Computed values

[PBEsol] ordered Si₀.₅Ge₀.₂₅Sn₀.₂₅ [P-4m2], v_Si×, 32-atom simulation cell, +2% equibiaxial strain parallel to (001): average outward breathing displacement of the defect's nearest neighbours = -0.235 Å, largest atomic shift in the host crystal = 0.376 Å
[PBE] Al₃As₃Ga₂P₂ [Cm], v_Al× (site 2 of 3), cell size N_atoms = 30: average outward breathing displacement of the defect's nearest neighbours = -0.143 Å, largest atomic shift in the host crystal = 0.200 Å
[rev-vdW-DF2] tetragonal FeTe, v_Te×, cell size N_atoms = 32: average outward breathing displacement of the defect's nearest neighbours = 0.008 Å, largest atomic shift in the host crystal = 0.176 Å
[PBEsol] C₃Hf₂Zr [P-3m1], Zr_Hf×, cell size N_atoms = 24: average outward breathing displacement of the defect's nearest neighbours = 0.013 Å, largest atomic shift in the host crystal = 0.013 Å
[PBEsol] CN₂SnTi₂ [P3m1], Sn_Ti× (next to 6 N), cell size N_atoms = 24: average outward breathing displacement of the defect's nearest neighbours = 0.028 Å, largest atomic shift in the host crystal = 0.054 Å
[PBEsol] BNi₂ [I4/mcm], B_Ni×, cell size N_atoms = 24: average outward breathing displacement of the defect's nearest neighbours = -0.028 Å, largest atomic shift in the host crystal = 0.267 Å
[PBEsol] zinc blende GaP, v_Ga×, cell size N_atoms = 32: average outward breathing displacement of the defect's nearest neighbours = -0.149 Å, largest atomic shift in the host crystal = 0.149 Å
[PBEsol] Ga₄In₅LaLu₂ [Pmm2], La_In× (site 5 of 5), cell size N_atoms = 24: average outward breathing displacement of the defect's nearest neighbours = 0.056 Å, largest atomic shift in the host crystal = 0.307 Å
[rev-vdW-DF2] ordered MoSe₀.₅Te₁.₅ [P3m1], Mo_Te× (site 3 of 3), cell size N_atoms = 24: average outward breathing displacement of the defect's nearest neighbours = -0.155 Å, largest atomic shift in the host crystal = 0.157 Å
[PBE+D3(BJ)] Te₂W [Pmn2₁], v_W× (site 1 of 2), cell size N_atoms = 24: average outward breathing displacement of the defect's nearest neighbours = 0.044 Å, largest atomic shift in the host crystal = 0.929 Å
[r2SCAN] Hf3Si3P8 [C2], neutral P vacancy (site 4 of 4), 28-atom cell: average outward breathing displacement of the defect's nearest neighbours = 0.123 Å, largest atomic shift in the host crystal = 0.299 Å
[PBEsol] Au₃K₃Sb₂ [R-3m], v_Sb×, cell size N_atoms = 32: average outward breathing displacement of the defect's nearest neighbours = 0.116 Å, largest atomic shift in the host crystal = 0.408 Å